According to transition-state theory on r2SCAN+rVV10, the reaction O-H* + SiMe3(NMe2) → O-SiMe2(NMe2)* + CH4 (first ligand exchange) on silanol-terminated SiO2(101) in the α-cristobalite structure, αOH = 4.9 OH/nm² (single silanols only) (1.63 nm² cell) (remark: this method missed its lab check on barriers; a higher saddle may lie on the way) has a log10 of the rate constant in s⁻¹ from the adsorbed state at 100 °C of -15.0, a log10 of the rate constant in s⁻¹ from the adsorbed state at 200 °C of -9.2, a log10 of the rate constant in s⁻¹ from the adsorbed state at 300 °C of -5.4 and a log10 of the rate constant in s⁻¹ from the adsorbed state at 400 °C of -2.8.
According to HSE06, O vacancy close to the Si(001)/HfO2 interface (2.7 Å into the amorphous HfO2 from interface 1, the upper (001) face of Si against HfO2, at a site bonded to 3 Hf) (remark: one site in one model; shallow levels aren't counted; a nearby site is lower; a lower state of another sort isn't counted; a lower structure may be missing) has a stable charge q for EV ≤ EF ≤ EC of Si of 2 e.
According to optB88-vdW//rev-vdW-DF2, the reaction cyclo[C(C(CH2)2)CCHC(CH3)CHCH]* + O* → cyclo[C(C(CH)(CH2))CCHC(CH3)CHCH]* + OH* on Ru(10-15) (remark: not checked against measurements) has a surface reaction energy ΔE, each adsorbate in its own cell of 0.02 eV.
According to r2SCAN+rVV10, one Bi atom on free-standing monolayer 1H-WS2 with a vacancy of one W and three of its S neighbours (cut from the upper face) (at the transition state for passing through) has a z coordinate relative to the sheet's mid-plane of -1.14 Å, a QTAIM charge of Bi of 0.67 e, a site-projected moment of Bi (Hirshfeld scheme) of 0.13 μB, a net spin magnetization of 1 μB, a minimum Bi–S distance of 2.57 Å and a minimum Bi–W distance of 2.79 Å.
According to PBE0-D3(BJ)//ωB97X-D3(BJ), the reaction VBr2(g) + e⁻ → VBr(g) + Br⁻(g) (remark: not checked against measurements) has an Eth (thermochemical, 0 K) of 0.79 eV.
At the PBE0-D3(BJ) level, gaseous [Ga(tBu)3]2 shows a shortest Ga-C distance, centre to ligand of 2.013 Å, a maximum Ga-C distance between the central atom and its ligands of 2.023 Å, an IAO net atomic charge on the central gallium atom of 0.72 e, a QTAIM charge on the central Ga of 1.24 e and a spacing between the two central atoms of 5.055 Å.
According to r²SCAN, oxygen interstitial near the heterointerface of an amorphous Al2O3 film on amorphous InGaZnO4 (0.8 Å into the amorphous InGaZnO4 from interface 1, bonded to 1 O at charge +2, bonded to 1 Al + 1 Ga + 1 Zn at charge -2) (remark: one site in one model; the glass itself may hold the carrier; includes a wider rearrangement of the stack; the defect moves or rebonds away from this site; not converged with the cell's size; the same calculation in HSE06 missed its lab check) has a (+1/-2) charge transition level above the a-InGaZnO4 VBM of 0.51 eV.
At the transition-state theory on ωB97M-V//r2SCAN+rVV10 level, the reaction O-H* + MoO2Cl2 → O-MoO2Cl* + HCl at a full inhibitor layer of acetic acid (bound by AcOH + OH* → C2H3O2* + H2O; 4.5 per nm²), less one molecule per cell, on hydroxylated monoclinic ZrO2(-111) with 4.5 bridging OH nm⁻² (1.33 nm² cell, gas at 10 Pa) (remark: not checked against measurements; with estimated vibrations) shows a log₁₀ of the net reaction rate per surface site (s⁻¹) at 250 °C, side reactions ignored of -0.1, a log₁₀ of the net reaction rate per surface site (s⁻¹) at 400 °C, side reactions ignored of 2.8 and a log₁₀ of the net reaction rate per surface site (s⁻¹) at 550 °C, side reactions ignored of 3.6.